[transition-state theory on HSE06-D3(BJ)//r2SCAN+rVV10] methylated a-SiO2 representing SiOCH, with surface densities of 2.8 nm⁻² for Si-CH3 and 1.4 nm⁻² for OH, reaction CHO2* + H2 → HCOOH + H* at a full inhibitor layer of HCOOH (bound by HCOOH + OH* → CHO2* + H2O; 1.4 per nm²), 1.45 nm² periodic slab, gas held at 10 Pa (remark: r2SCAN+rVV10 missed its lab check on layers' densities and losses; one patch of a glass that a learned potential made; the slab may have a lower form): Ea(from adsorbed state, 250 °C) in the Arrhenius rate law = 1.82 eV, log10 of the first-order rate constant for reaction of the adsorbed species, in s⁻¹, at 250 °C = -8.5, log10(k_rev/s⁻¹) at 250 °C = 1.3, decadic logarithm of the reaction probability per incident molecule at 250 °C = -20.4